[DD-r²SCAN] monoclinic hafnia, nitrogen-lithium pair (N_{O}–Li_{i}), most favourable atomic arrangement for each defect charge (remark: the pair may not be bound; its two charges lie on unlike sites or axes; not checked against measurements): transition level above valence band (+2/0) = 1.82 eV, pressure coefficient of the transition level's height above the valence band (+2/0) = -2 meV/GPa, pressure coefficient of the transition level's depth below the conduction band (+2/0) = 10 meV/GPa
[HSE06 hybrid DFT] monoclinic zirconium dioxide (space group #14), calcium replacing zirconium, most favourable atomic arrangement for each defect charge (remark: a doubtful state; not checked against measurements): transition level above valence band (0/-2) = 1.28 eV, pressure coefficient of the transition level's height above the valence band (0/-2) = 9 meV/GPa, pressure coefficient of the transition level's depth below the conduction band (0/-2) = -13 meV/GPa
[HSE06 hybrid DFT] β-silicon nitride, phosphorus replacing nitrogen, at the N site with 3 Si neighbors (average distance 1.74 Å), spin moment 1 μB in the -1 charge state and 0 μB in the -2 charge state, with the -2 charge state in a metastable structure (remark: one charge is never the lowest (negative U)): transition level above valence band (-1/-2) = 5.12 eV, transition level below conduction band (-1/-2) = 0.65 eV
[DD-r²SCAN] wurtzite GaN (space group P63mc), interstitial Ag, net spin 1 μB at charge +2 and 0 μB at charge +1: transition level above valence band (+2/+1) = 0.51 eV, transition level below conduction band (+2/+1) = 3.18 eV
[DD-RSH-CAM] wurtzite AlN (space group P63mc), interstitial Cr (remark: a lower state may be missing; less sure for a partly filled d or f shell; this method missed its lab check): transition level above valence band (0/-2) = 5.94 eV, transition level below conduction band (0/-2) = 0.46 eV
[DD-r²SCAN] Si (silicon), antimony-chlorine pair (Sb_{Si}–Cl_{i}), net magnetization 0 μB (q = +2), 1 μB (q = +1) (remark: one charge is never the lowest (negative U); the pair isn't bound at some charges): transition level above valence band (+2/+1) = 0.64 eV, transition level below conduction band (+2/+1) = 0.51 eV
[HSE06 hybrid DFT] tetragonal perovskite PTO, tantalum replacing lead (remark: spin-orbit coupling matters here, and is left out; less sure for a partly filled d or f shell; the host's gap is unsure): transition level above valence band (+3/+2) = 2.51 eV, transition level below conduction band (+3/+2) = 0.64 eV
[dielectric-dependent range-separated hybrid r²SCAN] N_Te in free-standing monolayer 2H-WTe2 (remark: such values missed their lab check): transition level above valence band (0/-1) = 0.85 eV, transition level below conduction band (0/-1) = 1.05 eV, transition level relative to the vacuum level (0/-1) = -4.35 eV
[r2SCAN meta-GGA] zinc-blende ZnSe (space group F-43m), interstitial H next to interstitial H, in its lowest form at each charge (remark: the pair may not be bound; one charge would lose its carrier to a band; not checked against measurements): transition level above valence band (+2/0) = -0.19 eV, pressure coefficient of the transition level's height above the valence band (+2/0) = -80 meV/GPa, pressure coefficient of the transition level's depth below the conduction band (+2/0) = 146 meV/GPa
[DD-RSH-CAM] α-aluminium fluoride (space group #167), silicon replacing fluorine (remark: a charge may not be stable; the host's gap may be too wide): transition level above valence band (+3/+2) = 8.31 eV, transition level below conduction band (+3/+2) = 7.21 eV, transition level above valence band (+2/+1) = 8.41 eV, transition level below conduction band (+2/+1) = 7.10 eV, transition level above valence band (-1/-2) = 13.11 eV, transition level below conduction band (-1/-2) = 2.40 eV
[r²SCAN with HSE06 band edges] zircon-type ZrSiO4, lanthanum replacing silicon (remark: less sure for a partly filled d or f shell; an unsure finite-size correction; the host's gap may be too narrow; this method missed its lab check): transition level above valence band (+3/+1) = 0.80 eV, transition level below conduction band (+3/+1) = 5.64 eV
[r2SCAN meta-GGA] an extra Zn atom in amorphous CaMgSi2O6, mean over cells' lowest sites (remark: not checked against measurements; a learned potential made the glass): transition level above valence band (+2/0) = 3.29 eV
[HSE06 on r²SCAN geometries] an extra Mg atom in porous organosilicate glass (SiCOH) with two methyl groups to three Si, mean over cells' lowest sites (remark: not checked against measurements; the glass is a bond-switching model): transition level above valence band (+2/0) = 3.95 eV
[DD-r²SCAN] ordered Hf0.5Zr0.5O2 (space group #7), gallium replacing hafnium, net magnetization 1 μB (q = 0), 0 μB (q = -1) (remark: the same atoms are lower as another defect): transition level above valence band (0/-1) = 1.31 eV, transition level below conduction band (0/-1) = 5.03 eV
[DD-r²SCAN] InGaZnO4 (IGZO) (space group #10), gallium-zinc pair (Ga_{Zn}–Zn_{Ga}), cation-ordered structure, lowest-energy configuration for each charge state (remark: its two charges lie on unlike sites or axes; not checked against measurements): transition level above valence band (+1/0) = 0.79 eV, pressure coefficient of the transition level's height above the valence band (+1/0) = -24 meV/GPa, pressure coefficient of the transition level's depth below the conduction band (+1/0) = 47 meV/GPa
[HSE06 hybrid DFT] alpha-aluminum oxide, phosphorus replacing oxygen (remark: the host's gap may be too narrow; not checked against measurements): transition level above valence band (+1/0) = 3.64 eV, transition level below conduction band (+1/0) = 4.47 eV, transition level above valence band (0/-1) = 4.38 eV, transition level below conduction band (0/-1) = 3.73 eV
[G₀W₀@r²SCAN + r²SCAN relaxation energies] β-gallium(III) oxide (space group #12), niobium replacing gallium, 4i site, CN = 6 (O), mean d = 2.00 Å (remark: a lower state may be missing; less sure for a partly filled d or f shell; the host's gap may be too narrow; not converged with the cell's size; not checked against measurements): transition level above valence band (+2/+1) = 3.32 eV
[HSE06 hybrid DFT] As2Se3 (space group C2/m), Zr on As's site, on the 4i site with 6 Se neighbours at a mean 2.68 Å (remark: less sure for a partly filled d or f shell; this method missed its lab check): transition level above valence band (+1/-1) = 0.82 eV, transition level below conduction band (+1/-1) = 0.20 eV
[HISS] Ge (germanium), substitutional gold impurity, net magnetization 1 μB (q = 0), 0 μB (q = -1) (remark: the spin is unsure; this method missed its lab check): transition level above valence band (0/-1) = 0.30 eV, transition level below conduction band (0/-1) = 0.76 eV; vs experiment: Ge (Fd-3m): defect level above the valence band 0.15 eV (for Au, acceptor), defect level below the conduction band 0.19 eV (for Au, acceptor, level E3)
[r²SCAN with HSE06 band edges] rutile stannic oxide, carbon interstitial (remark: a lower state may be missing; a charge may not be stable; an unsure finite-size correction; the host's gap may be too narrow): transition level above valence band (+4/+2) = 2.27 eV, transition level below conduction band (+4/+2) = 0.58 eV
[DD-RSH-CAM] ordered In0.75Al0.25As (space group #215), oxygen replacing arsenic, atomically ordered alloy (remark: spin-orbit coupling matters here, and is left out; this method missed its lab check): transition level above valence band (+1/-1) = 0.77 eV, transition level below conduction band (+1/-1) = 0.39 eV
[PBEsol on r²SCAN geometries] single interstitial In atom in a-Al2O3, ground-state site in each structural model, averaged over models (remark: not checked against measurements; a learned potential made the glass): transition level above valence band (+3/+1) = 1.37 eV, transition level above valence band (+1/0) = 3.31 eV
[HSE06 hybrid DFT] Mo_Si in free-standing monolayer MoSi2N4 (remark: such values missed their lab check): transition level above valence band (+1/0) = 0.15 eV, transition level below conduction band (+1/0) = 2.13 eV, transition level relative to the vacuum level (+1/0) = -5.64 eV
[r²SCAN+rVV10 with spin–orbit coupling] Se_ad on free-standing puckered single-layer SnSe (remark: one charge is never the lowest in HSE06 (negative U); such values missed their lab check): transition level above valence band (0/-1) = 0.93 eV, transition level below conduction band (0/-1) = 0.37 eV, transition level relative to the vacuum level (0/-1) = -3.72 eV, transition level above valence band (-1/-2) = 0.94 eV, transition level below conduction band (-1/-2) = 0.36 eV, transition level relative to the vacuum level (-1/-2) = -3.71 eV